| Crystal | Space group | Functional | Elastic stiffness C11 [GPa] | Elastic stiffness C12 [GPa] | Elastic stiffness C13 [GPa] | Elastic stiffness C33 [GPa] | Elastic stiffness C44 [GPa] | Elastic stiffness C14 [GPa] |
|---|---|---|---|---|---|---|---|---|
| trigonal zinc indium arsenide Zn2InAs2 | #164 | DFT-r2SCAN | 107 | 53.8 | 32.4 | 96.0 | 17.5 | -5.5 |